Simulation summary

Compound  Case  Functional  Remark  Bond cleavage energy at 0 K [eV]
gas-phase dissociation WCp2H → WCp2 + H  -  B2GP-PLYP-D3(BJ)//ωB97X-D3(BJ)  not checked against measurements  3.05
gas-phase dissociation TeH(OMe) → TeH + OCH3  -  r2SCAN-D4//ωB97X-D3(BJ)  not checked against measurements  1.81
gas-phase dissociation MgCl(NMe2) → Mg(NMe2) + Cl  -  B2GP-PLYP-D3(BJ)//ωB97X-D3(BJ)  not checked against measurements  4.75
gas-phase dissociation Hacnac → CH3NHC(CH2)CHC(O)CH3 + H  parent molecule: 4-methylamino-3-penten-2-one  ωB97M-V//ωB97X-D3(BJ)  not checked against measurements  3.87
gas-phase dissociation phenol → OPh + H  -  ωB97M-V//ωB97X-D3(BJ)  not checked against measurements  3.67
the gas-phase dissociation CoCl2 → CoCl + Cl  -  r2SCAN-D4//ωB97X-D3(BJ)  not checked against measurements  4.34
gas-phase dissociation HfEtCl2 → HfCl2 + C2H5  -  PBE0-D3(BJ)//ωB97X-D3(BJ)  not checked against measurements  2.94
gas-phase dissociation SbH2Me → SbH2 + CH3  -  CCSD(T)//ωB97X-D3(BJ)  not checked against measurements  2.36